Calculated properties

crystal & system & functional & remark & energy of the transition state less that on the clean surface, both relative to the gas [eV] \\
\hline
Ru(acac)3* → Ru(acac)2* + acac* on H-precovered Ru(0001) (5.0 H/nm²) & 1.59 nm² cell, acac: acetylacetonate & r²SCAN+rVV10//rev-vdW-DF2 & the same calculation in rev-vdW-DF2 missed its lab check on clean surfaces' barriers; the search may have missed a lower arrangement of the layer; DFT didn't follow the whole path; the clean surface's value is doubtful & 0.19 \\